Computed values

* N_O in a-InGaZnO4 (cooling rate 270 K/ps), site: O, original coordination: 2 Zn (1.87, 1.98 Å) + 2 In (2.08, 2.22 Å), Fermi level: CBM, reference states: ½N2 and ½O2: HISS (remark: a learned potential made the glass; not checked against measurements, and a related check on crystals missed; one site in one model; includes a lasting rearrangement of the glass) E_f (q = +1) 6.18 eV